First-principles data

## perovskite cell of 8 SrTiO₃ units with co-substitution of 3 Sr by La and 3 Ti by Al, one quasi-random structure, cell and atomic positions fully optimized
LDA results
remark: not checked against measurements
total energy relative to the perovskite end members (0.625 SrTiO₃ + 0.375 LaAlO₃): 29.0 meV per formula unit